Mo((CH3)3CN)2(N(CH3)2)2 adsorbed on Mo(110) precovered with 14.3 Zn per nm² (1.75 nm² cell) was studied in r²SCAN+rVV10//rev-vdW-DF2 (remark: the same calculation in rev-vdW-DF2 missed its lab check on clean surfaces; it binds differently on the clean surface), where its change in E_ads with respect to the pristine surface (positive = less strongly bound) equals 3.54 eV. NH2NH adsorbed on Ru(0001) precovered with 1.3 dmbd per nm² (1.59 nm² cell, dmbd: 2,3-dimethylbutadiene) was studied in RPBE//rev-vdW-DF2 (remark: the same calculation in rev-vdW-DF2 missed its lab check on clean surfaces; the clean surface's cell may differ in width), where its change in E_ads with respect to the pristine surface (positive = less strongly bound) equals 0.26 eV.